| Formula | Symmetry | Functional | Result |
|---|---|---|---|
| Fe₃Ni₂Ir | Cmmm | r²SCAN | plasma frequency 4.03 eV; rms Fermi velocity 3.11 ×10⁵ m/s; resistivity times mean free path 10.4 ×10⁻¹⁶ Ω m²; lowest plasma frequency 1.72 eV; highest plasma frequency 5.00 eV; resistivity times mean free path along best axis 7.07 ×10⁻¹⁶ Ω m² |
| testibiopalladite (PdSbTe) | - | r²SCAN | plasma frequency 3.71 eV; rms Fermi velocity 5.47 ×10⁵ m/s; resistivity times mean free path 20.5 ×10⁻¹⁶ Ω m² |
| CrAu₈Zn₂ | C2/m | r²SCAN | plasma frequency 6.17 eV; rms Fermi velocity 9.07 ×10⁵ m/s; resistivity times mean free path 12.3 ×10⁻¹⁶ Ω m²; lowest plasma frequency 5.92 eV; highest plasma frequency 6.54 eV; resistivity times mean free path along best axis 11.3 ×10⁻¹⁶ Ω m² |
| W₁₃Mo₃ | Amm2 | r²SCAN | plasma frequency 6.83 eV; rms Fermi velocity 8.54 ×10⁵ m/s; resistivity times mean free path 10.1 ×10⁻¹⁶ Ω m²; lowest plasma frequency 6.83 eV; highest plasma frequency 6.84 eV; resistivity times mean free path along best axis 10.1 ×10⁻¹⁶ Ω m² |
| Ti₂FePt | P4/mmm | r²SCAN | plasma frequency 4.54 eV; rms Fermi velocity 4.61 ×10⁵ m/s; resistivity times mean free path 11.6 ×10⁻¹⁶ Ω m²; lowest plasma frequency 1.98 eV; highest plasma frequency 5.39 eV; resistivity times mean free path along best axis 8.40 ×10⁻¹⁶ Ω m² |
| Zr2V3Si | P63/mmc | r²SCAN | plasma frequency 2.23 eV; rms Fermi velocity 2.30 ×10⁵ m/s; resistivity times mean free path 25.0 ×10⁻¹⁶ Ω m²; lowest plasma frequency 2.11 eV; highest plasma frequency 2.29 eV; resistivity times mean free path along best axis 23.9 ×10⁻¹⁶ Ω m² |
| YZrFe₄ | F4̄3m | r²SCAN | plasma frequency 2.86 eV; rms Fermi velocity 3.86 ×10⁵ m/s; resistivity times mean free path 27.2 ×10⁻¹⁶ Ω m²; spin polarisation of current 57 % |
| LaPtSi | P6̄m2 | r²SCAN | plasma frequency 4.41 eV; rms Fermi velocity 5.11 ×10⁵ m/s; resistivity times mean free path 14.4 ×10⁻¹⁶ Ω m²; lowest plasma frequency 2.23 eV; highest plasma frequency 5.16 eV; resistivity times mean free path along best axis 10.9 ×10⁻¹⁶ Ω m² |
| Sc₂MnNi₉ | P4/mmm | r²SCAN | plasma frequency 3.87 eV; rms Fermi velocity 3.45 ×10⁵ m/s; resistivity times mean free path 13.8 ×10⁻¹⁶ Ω m²; lowest plasma frequency 3.02 eV; highest plasma frequency 4.23 eV; resistivity times mean free path along best axis 11.9 ×10⁻¹⁶ Ω m² |
| La₂PdGa₄Al₃ | P4̄m2 | r²SCAN | plasma frequency 3.35 eV; rms Fermi velocity 5.12 ×10⁵ m/s; resistivity times mean free path 24.5 ×10⁻¹⁶ Ω m²; lowest plasma frequency 2.32 eV; highest plasma frequency 3.75 eV; resistivity times mean free path along best axis 20.1 ×10⁻¹⁶ Ω m² |
| BiSc2MoO8 | Cmmm | r²SCAN | plasma frequency 2.76 eV; rms Fermi velocity 4.94 ×10⁵ m/s; resistivity times mean free path 36.4 ×10⁻¹⁶ Ω m²; lowest plasma frequency 0.12 eV; highest plasma frequency 3.99 eV; resistivity times mean free path along best axis 19.0 ×10⁻¹⁶ Ω m² |
| Sc₂NiPt₂ | Immm | r²SCAN | plasma frequency 3.84 eV; rms Fermi velocity 3.23 ×10⁵ m/s; resistivity times mean free path 12.2 ×10⁻¹⁶ Ω m²; lowest plasma frequency 3.03 eV; highest plasma frequency 4.74 eV; resistivity times mean free path along best axis 8.22 ×10⁻¹⁶ Ω m² |
| Sc3Ni3Al | Cmcm | r²SCAN | plasma frequency 3.33 eV; rms Fermi velocity 3.51 ×10⁵ m/s; resistivity times mean free path 16.8 ×10⁻¹⁶ Ω m²; lowest plasma frequency 2.15 eV; highest plasma frequency 4.87 eV; resistivity times mean free path along best axis 8.34 ×10⁻¹⁶ Ω m² |
| Y₅Pd₄Cu | P4/mmm | r²SCAN | plasma frequency 5.35 eV; rms Fermi velocity 6.13 ×10⁵ m/s; resistivity times mean free path 11.0 ×10⁻¹⁶ Ω m²; lowest plasma frequency 5.22 eV; highest plasma frequency 5.42 eV; resistivity times mean free path along best axis 10.4 ×10⁻¹⁶ Ω m² |
| Sc₃SbTe₂ | C2/c | r2SCAN+rVV10 | plasma frequency 3.76 eV; rms Fermi velocity 4.84 ×10⁵ m/s; resistivity times mean free path 18.0 ×10⁻¹⁶ Ω m²; lowest plasma frequency 3.20 eV; highest plasma frequency 4.15 eV; resistivity times mean free path along best axis 15.1 ×10⁻¹⁶ Ω m² |
| Zr₂VCo₂ | Immm | r²SCAN | plasma frequency 3.57 eV; rms Fermi velocity 2.92 ×10⁵ m/s; resistivity times mean free path 12.1 ×10⁻¹⁶ Ω m²; lowest plasma frequency 3.27 eV; highest plasma frequency 3.88 eV; resistivity times mean free path along best axis 10.7 ×10⁻¹⁶ Ω m² |